Computed values

Within r2SCAN, Cs2WO4 [C2/m] is found to have a net spin moment of 0.00 μB/atom.